compound & space group & functional & lattice parameter along the a axis [Å] & cell length b [Å] & unit-cell parameter c [Å] & D$_{calc}$ [g/cm^3] & mean distance to the closest neighbouring atom [Å] & shortest Si–neighbor distance in the first coordination shell [Å] \\
\hline
ordered Ge$_{0.5}$Si$_{0.5}$O$_{2}$ & Pmn2$_{1}$, no. 31 & PBEsol & 2.781 & 8.651 & 4.302 & 5.285 & 1.813 & 1.790 \\